Computed values

With HSE06 (partly with r2SCAN force constants) + T-matrix and Boltzmann transport, we obtain for a Sc-for-C substitution in 4H-SiC (4H, C(h) site, q = +1, Sc off-site in an interstitial-vacancy-like geometry, no phonon-carrier scattering, n$_{def}$ = 1e20 cm⁻³, isotropic average) (remark: the same calculation in r2SCAN missed its lab check on dopants that give free carriers; from a small supercell, whose images affect the defect strongly) a κ$_{L}$ (300 K, defect mass perturbation only) of 297 W m⁻¹ K⁻¹.